Computed values

r2SCAN run on AlGaN2 (space group P3m1) finished: CBM effective mass = 0.25 mₑ